[r2SCAN] cubic Pb13K3 (Fm-3): ΔEf = 0.0 eV/atom